First-principles data

crystal  space group  method  computed band gap [eV]
Cd2Si2Sb3P  C2  HSE06 hybrid DFT  1.05